Computed values

| crystal | symmetry | case | method | remark | result |
|---|---|---|---|---|---|
| NiAs-type PtPb | - | r²SCAN geometry | LAK + Boltzmann transport with a constant mean free path | the same calculation in r2SCAN missed its lab check; the mean Hall coefficient's sign depends on the scattering that is assumed | apparent carrier conc. n_Hall at 295 K (from magnitude of avg. R_H) 11.1 ×10²² cm⁻³; ratio of Hall mobility to mean free path (in nm) at 295 K 0.549 cm²/(V s) |
| 4H-silicon carbide | - | Cu substitutional on C, 4H polytype, C k site, charge state +3, Cu relaxed off-site, free-carrier scattering neglected, defect concentration 1×10²⁰ cm⁻³ | HSE06 (partly with r2SCAN force constants) + T-matrix and Boltzmann transport | the same calculation in r2SCAN missed its lab check on dopants that give free carriers; the defect's scattering is probably a little low; from a small supercell, whose images affect the defect strongly | mean defect-induced phonon scattering rate at 2 THz 2.3 ns⁻¹; mean defect-induced phonon scattering rate at 3 THz 410 ns⁻¹; mean defect-induced phonon scattering rate at 4 THz 160 ns⁻¹; mean defect-induced phonon scattering rate at 6 THz 54 ns⁻¹; mean defect-induced phonon scattering rate at 8 THz 150 ns⁻¹; mean defect-induced phonon scattering rate at 12 THz 180 ns⁻¹ |
| initially bare Ni(111), after adsorbing 6.4 Cl per nm² | - | removal of one surface atom as Ni(g), 0.62 nm² cell | r2SCAN+rVV10 | not checked against measurements; an upper bound | ΔE_removal at the most favorable site found, with any ligands drawn from the surface 5.71 eV |
| (0001)-cut slab of B4 (wurtzite, P63mc) GaN with 2 cationic layers and vacuum on both sides | - | 2×2 cell, with 1 × (N³⁻ added on the positive face and N³⁻ taken off on the negative face) per 35 Å² cell, faces named by its polarization as cut | r2SCAN+rVV10 | not checked against measurements; the film left that phase as it relaxed, and what it became depends on the search; the phase may yet survive in DFT | cation-plane spacing d(1–2), numbered inwards from the face at the positive end of the polarisation 2.656 Å |
| Ru_3 on monolayer h-BN | - | lowest-energy 2D structure, lying flat | r2SCAN+rVV10 | - | minimum intra-cluster Ru-Ru bond length 2.46 Å; shortest bond length to surface N 2.36 Å; net atomic charge summed over the cluster, Bader method 0.30 e; Hirshfeld-partitioned net spin moment on the supported cluster 7.8 Bohr magnetons; cluster–support adhesion energy, E_adh (gas-phase cluster fixed in the adsorbed geometry as reference, positive for binding) 1.09 eV |
| one W atom on free-standing graphene with a four-atom vacancy (one C plus its three nearest neighbours removed) whose 6 rim atoms each carry one H | - | - | rev-vdW-DF2 on r2SCAN+rVV10 geometries | not checked against measurements; a trap on the path costs more to leave; leaving the opening costs more | ΔE‡ for passage through the sheet, relative to the landing site 0.71 eV |
| Zn at the Σ11 (113)[1-10] symmetric tilt grain boundary in fcc Ir | - | occupying Ir lattice sites, 2.72 solutes per nm² | PBEsol + Landauer transport | the same calculation in r2SCAN missed its lab check on pure metals' clean boundaries; may not be converged | added area-specific resistance vs. the undoped boundary 0.184 fΩ m²; specific resistance 0.462 fΩ m²; average electron reflection coefficient 48.6 %; conductance per area from the Landauer formula 1.052 ×10¹⁵ S/m² |
| Al(CH2CHCH2)(C2H5) on the Al/Rh-terminated (110) surface of RhAl | - | - | optB88-vdW//rev-vdW-DF2 | the same calculation in rev-vdW-DF2 missed its lab check; a bond is so stretched that an adsorbate may be little more than its pieces | energy of formation from Al(s), CH4(g) and H2(g) 2.27 eV |
| cubic CoSi (cobalt monosilicide) | P2_13, cubic | isolated 0.66 nm thick (100) slab, 12 atomic planes, top and bottom Co/Si-terminated and truncated 0.87 Å above the next Co/Si plane, ordered F adatoms on the top face at a coverage of 5.2 nm⁻², 300 K, in-plane transport along the better-conducting <100> axis, site-projected within atomic spheres | r2SCAN meta-GGA | magnetic here, unlike the bulk, perhaps spuriously; functionals differ widely on its moments | ballistic conductance projected onto layer 12 from the top (Co), normalised to the total 14.5 % |
| gas-phase dissociative electron attachment e⁻ + TaEt → Ta⁻ + C2H5 | - | - | B2GP-PLYP-D3(BJ)//ωB97X-D3(BJ) | not checked against measurements; an atom's spin-orbit lowering may be too small | thermochemical threshold E_th(0 K) 2.53 eV |
| amorphous TiO2 | - | reaction Ti-O + NH3 → Ti-NH2 + H-O of one molecule with one Ti-O bond, at one 1.92 Å bond picked for a low transition state, with the attacked Ti bonded to 5 O, and the leaving O to 3 Ti at angles of 105° and 114° to the bond | rev-vdW-DF2 on r2SCAN+rVV10 geometries | barely checked against measurements; a learned potential made the glass; other bonds change too; probably about 0.2 eV too low, to judge by coupled cluster on molecules; the search is unsure in glasses with a metal; includes the molecule's move from another atom, where it may react more easily; the attacked bond doesn't fully break | E_act with respect to the molecule's most favorable state next to the bond 1.18 eV |
| InGaZnO4 in the amorphous phase | - | O atom (bonded to 1 In and 2 Ga; 2.74 Å from the defect) at an O vacancy holding one H (charge -1; as H on metal; the missing O was bonded to 2 Ga and 1 Zn; nearest metals Ga at 1.6 Å, Zn at 1.6 Å, Ga at 1.9 Å, Zn at 3.6 Å and Ga at 3.8 Å) | r2SCAN meta-GGA | not checked against measurements; a learned potential made the glass; metals trap two of the electrons, and in HSE06 such forms are almost never as stable as charge +1; includes a lasting rearrangement of the glass; without the cell's charged background, about 0.2 eV higher per unit of positive charge; with the core hole its sign may differ | O 1s BE shift (initial state only) vs. mean O BE of the defect-free film 0.32 eV; O 1s binding energy shift in the initial-state approximation, relative to the same atom without the defect -0.04 eV |
| silanol-terminated SiO2(101) in the α-cristobalite structure, α_OH = 4.9 OH/nm² (single silanols only) | - | reaction O-H* + SiMe2(NMe2)2 → O-SiMe2(NMe2)* + HNMe2 (first ligand exchange), A = 1.63 nm² per surface cell | HSE06-D3(BJ)//r2SCAN+rVV10 | not checked against measurements; the by-product is still bonded | E_rxn with the gaseous product still adsorbed, relative to the separated reactants -0.42 eV |
| C adatom overlayer on Si-terminated WSi2(112) (tetragonal phase) | - | in-plane cell area 1.24 nm² | RPBE//rev-vdW-DF2 | not checked against measurements; the surface itself rearranges | integral formation energy per adsorbate at 2.4 nm⁻², CH4(g)/H2(g) references 2.46 eV; integral formation energy per adsorbate at 8.0 nm⁻², CH4(g)/H2(g) references 2.51 eV; integral formation energy per adsorbate at 8.8 nm⁻², CH4(g)/H2(g) references 2.56 eV; integral formation energy per adsorbate at 9.6 nm⁻², CH4(g)/H2(g) references 2.78 eV |
| pair of neutral Ag and Au atoms in vacuum | - | lowest-lying state found, measured from the free-atom dissociation limit | scalar-relativistic r2SCAN | not checked against measurements | potential energy of interaction with the atoms 0.4 Å apart 8233.4 eV; potential energy of interaction with the atoms 0.45 Å apart 5726.0 eV; potential energy of interaction with the atoms 0.5 Å apart 4106.4 eV; potential energy of interaction with the atoms 0.6 Å apart 2264.3 eV; potential energy of interaction with the atoms 0.7 Å apart 1301.4 eV; potential energy of interaction with the atoms 0.8 Å apart 763.8 eV |
| C_Se in free-standing puckered monolayer GeSe | - | - | HSE06 hybrid DFT | a lower bound, as the guest's own compounds aren't counted; not checked against measurements | formation energy of the defect in its neutral state, Ge-rich, with C from graphite 3.68 eV; formation energy of the defect in its neutral state, Se-rich, with C from graphite 4.04 eV |
| a-InGaZnO (In:Ga:Zn = 5:1:6) | - | O atom (bonded to 1 In and 2 Zn; 2.02 Å from the defect) at interstitial H (charge +1; as a hydroxyl; nearest metals Zn at 2.5 Å, Zn at 2.6 Å, In at 2.6 Å, In at 2.6 Å and In at 2.8 Å) | HSE06 on r2SCAN geometries | such values missed their lab check; a learned potential made the glass | ¹⁷O quadrupolar coupling constant C_Q 4.02 MHz |
| unmodified tungsten (110) | - | ordered monolayer of the thiol C12H10S (R-SH → RS* + ½ H2, R = biphenyl-4-yl) | BEEF-vdW on rev-vdW-DF2 geometries | this kind of calculation missed its lab check | most favourable monolayer density in terms of energy per molecule (of 3.54, 4.04 and 4.72) 3.54 molecules/nm² |
| hydroxylated monoclinic HfO2(-111), with 2.3 terminal OH and 2.3 bridging OH per nm² | - | C atom (in C5HF6O2; bonded to O and 2 C; one of 2 alike) of reacted hexafluoroacetylacetone (enol) (split into C5HF6O2 (on Hf) and H (on O)), coverage 0.76 per nm² | PBEsol ΔSCF on r2SCAN+rVV10 geometries | its lab check passed, but had no case like this; other products may be lower; less sure, as electrons probably drifted into a level that the hole pulls down | C 1s core-level binding energy (CLBE, from the surface's pre-adsorption vacuum level, aligned to one measured peak) 292.67 eV |
| gas-phase dissociation Nb(OMe) → Nb + OCH3 | - | - | ωB97M-V//ωB97X-D3(BJ) | not checked against measurements | bond cleavage energy at 0 K 4.14 eV |
| AlN (aluminum nitride) | P6_3mc, hexagonal | ordered alloy with Ca substituting for 1 of 8 Al atoms, wurtzite structure, neutral Al7CaN8 cell of symmetry Cm, in tension along [0001], other stresses relaxed | r2SCAN meta-GGA | the cell distorts with no load, and only one orientation of that was followed | stored elastic energy at 1% elongation 1.0 meV/atom; stored elastic energy at 2.5% elongation 6.4 meV/atom; stored elastic energy at 5% elongation 25.4 meV/atom; stored elastic energy at 7.5% elongation 56.4 meV/atom; stored elastic energy at 10% elongation 97.9 meV/atom; stored elastic energy at 11.7% elongation 130.8 meV/atom |
| outward H diffusion at Rh(110) | - | without tunnelling corrections, from the most favourable site 2.15–4.3 Å deep to the most favourable one in the first 2.15 Å below the surface, 1.6 H atoms/nm² | r2SCAN+rVV10 + harmonic transition-state theory on rescaled rev-vdW-DF2 geometries and vibrations | - | log₁₀(k/s⁻¹) at 200 °C 8.1; log₁₀(k/s⁻¹) at 300 °C 9.0; log₁₀(k/s⁻¹) at 400 °C 9.5 |
| β-silicon nitride | P6_3/m, hexagonal | Ge substitutional on N, charge +2, spin 1/2, on the N site with 3 Si at a mean 1.73 Å, about C1 symmetry, nucleus: Si with 3 N at 1.68 to 1.70 Å and 1 Ge at 2.35 Å, 2.35 Å from the atom with the most spin | PBEsol on HSE06 geometries | this charge is never the stable one | Voronoi spin population of the atom 0.134 electrons |
| CsCl-type LiPb | - | - | HSE06 hybrid DFT | not checked against measurements; the lattice has imaginary phonons at 295 K in one or more functionals | S_F, summed over both spins 36.4 Å⁻²; mean Fermi velocity v_F 16.6 ×10⁵ m/s; density of states at the Fermi level 0.306 states/(eV atom) |
| cyclo[CH2CH2CH2CH2CHCH] adsorbed on Si/Ti-terminated C54-TiSi2(131) (axes a < b < c) | - | - | rev-vdW-DF2 | this method missed its lab check | E_ads (negative if bound) -1.17 eV; formation energy w.r.t. CH4(g) + H2(g) 4.06 eV |
| Al(C2H5)3_ad → Al(C2H5)2_ad + C2H5_ad on I-precovered Al3Ti(110) (Al-term., 6.4 I_ad/nm²) | - | in-plane cell area 1.4 nm² | optB88-vdW//rev-vdW-DF2 | the same calculation in rev-vdW-DF2 missed its lab check on clean surfaces' barriers; the barrier may be too high, as the path starts above the reactants' lowest state | E_a from the adsorbed reactant 2.14 eV; transition-state level on the energy profile, with the gas-phase reactant as zero 1.21 eV |
| H2O adsorbed on fluorinated α-Al2O3(0001), with 5.1 terminal F and 5.1 bridging F per nm² | - | coverage 0.73 per nm², intact | r2SCAN+rVV10 | a bond of the surface opens | adsorbate net charge from Bader analysis 0.01 e; adsorbate-induced shift of the vacuum level -1.00 eV |
| C-type yttria | - | Au substitutional on Y, at the 24d position, 6 × O at ⟨d⟩ = 2.28 Å | HSE06 hybrid DFT | - | shortest Au–O bond length, q = +2 2.03 Å; displacement of Au from the lattice site in charge state +2 0.08 Å; shortest Au–O bond length, q = +1 2.01 Å; displacement of Au from the lattice site in charge state +1 0.12 Å; shortest Au–O bond length, q = 0 2.00 Å; displacement of Au from the lattice site in charge state 0 0.22 Å |
| amorphous In-Ga-Zn oxide (In:Ga:Zn = 1:1:2) | - | O atom (neighbours Ga at 1.81 Å (which has 4 O), Zn at 2.04 Å (4 O), Zn at 2.14 Å (4 O), In at 2.15 Å (6 O); 2.49 Å from the defect) at interstitial H (charge -1; as H on metal; nearest metals Zn at 1.7 Å, Zn at 1.7 Å, Ga at 2.5 Å, Zn at 3.0 Å and Ga at 3.2 Å) | LAK ΔSCF on r2SCAN geometries | not checked against measurements; a learned potential made the glass; usually not the lowest form at this charge; without the cell's charged background, about 0.2 eV higher per unit of positive charge | O 1s core-level binding energy shift relative to the O average in the defect-free film -0.18 eV |
| H interstitial solute at the Sigma 5 (310) symmetric tilt grain boundary with tilt axis [001] in CsCl-type IrAl | - | most energetically favourable site, 1 impurity atom per 0.85 nm² | r2SCAN meta-GGA | - | nearest Ir neighbour distance from the H solute 1.79 Å; q_Bader of the H solute -0.12 e; Voronoi volume of the H solute 11.0 Å3 |
| hexagonal TaN (tantalum mononitride) | P-6m2, hexagonal | C at a vacancy trap on the N sublattice, vacancy creation plus C insertion beside 6 Ta, CH4 dissociating to supply C and give off H2, removed N at the pure element's chemical potential | r2SCAN+rVV10 on rescaled r2SCAN geometries | not checked against measurements | solution energy E_sol excluding zero-point energy 2.86 eV; dissolution energy with r2SCAN zero-point correction 2.31 eV |
| orthorhombic HfZrO4 (HZO) | Cmmm, orthorhombic | C substitutional on Hf | DD-RSH-CAM | - | shortest C–O bond length, q = -2 1.26 Å; displacement of C from the lattice site in charge state -2 1.86 Å |